bare MgO(100), Si atom (bonded to 4 O, and to O of the surface) of intact adsorbed Si(OEt)4, coverage 0.71 per nm²
functional: r2SCAN+rVV10
bond length Si-O: 1.74 Å
bond length Si-O (to the surface): 1.67 Å
height above the adsorbate-free surface's top heavy atom: 1.9 Å

hydroxylated monoclinic ZrO<sub>2</sub>(-111) surface (4.5 bridging OH/nm²), Si atom (bonded to O and 3 C) of intact adsorbed SiMe3(OEt), adsorption density 0.75 nm⁻²
functional: r2SCAN+rVV10
remark: a bond of the surface opens
bond length Si-O: 1.71 Å
shortest bond length Si-C: 1.86 Å
longest bond length Si-C: 1.87 Å
height above the adsorbate-free surface's top heavy atom: 2.1 Å